1. Si: silicon with 1 Ni, 1 P and 2 H added, and 2 Si removed, structure 12856c: PBEsol energy relative to the initial configuration -0.30 eV